DFT results

r2SCAN+rVV10 gives a film of Fm3̄m LiF(100) on I4̄2m Cu₂ZnGeSe₄(001) a W_sep of 0.309 J m-2, a minimum interfacial distance of 2.45 Å and an interface dipole of -0.676 eV.

r2SCAN+rVV10 predicts that a film of Cu(111) on V₂C(110) has a W_sep of 3.24 J m-2, a work of adhesion (capped at twice the metal surface energy) of 3.24 J m-2, a contact angle (CA) of 41.7 deg and an interface spacing of 1.75 Å.

r2SCAN+rVV10 gives a film of I4̄2d CuBSe₂(110) on P2/c MgWO₄(110) a W_sep of 0.660 J m-2, a minimum interfacial distance of 1.44 Å and an interface dipole of 1.01 eV.

r2SCAN+rVV10 gives a film of Im3̄m K(111) on Fm3̄m CaF₂(111) (remark: this method failed a lab check: work of separation) a W_sep of 0.158 J m-2.

r2SCAN+rVV10 predicts that P-3m1 SnSe2(0001) on Cm ScAl3N4(010) [wurtzite (11-20)] has a W_sep of 0.419 J m-2, a minimum interfacial distance of 2.79 Å and an interface dipole of 0.565 eV.

r2SCAN+rVV10 gives a film of P3̄m1 TiTe₂(0001) on Im3̄m W(111) a W_sep of 1.84 J m-2, a minimum interfacial distance of 2.60 Å and a work function of TiTe₂ minus that of W of 0.835 eV.

r2SCAN+rVV10 predicts that a film of R3̄m SmSI(0001) on P4₂/mnm TiO₂(101) has a W_sep of 0.209 J m-2, a minimum interfacial distance of 3.25 Å and an interface dipole of -0.112 eV.

r2SCAN+rVV10 gives a film of P6₃/mmc Na₃Sb(101̄0) on Cmc2₁ Zn₂PN₃(100) a W_sep of 0.712 J m-2, a minimum interfacial distance of 2.23 Å and an interface dipole of -1.00 eV.

r2SCAN+rVV10 gives a film of Fm3̄m K₂Te(110) on Aem2 Bi₂TeO₅(100) a W_sep of 0.387 J m-2, a minimum interfacial distance of 2.72 Å and an interface dipole of -0.478 eV.

r2SCAN+rVV10 predicts that bilayer AgC2S2O6F6 has a work of separation W_sep of 0.160 J m-2, a shear stiffness of 9.98 GPa/nm and an interlayer gap measured between outermost atom centers of 2.24 Å.

r2SCAN+rVV10 gives P-6m2 WC(10-11) on P6/mmm LaZn5(10-10) a W_sep of 3.13 J m-2, a minimum interfacial distance of 1.98 Å and a work function of WC minus that of LaZn₅ of 0.0325 eV.

r2SCAN+rVV10 gives a film of P4/nmm NdOCl(001) on F4̄3m ZnTe(100) a W_sep of 0.195 J m-2, a minimum interfacial distance of 2.92 Å and an interface dipole of -0.379 eV.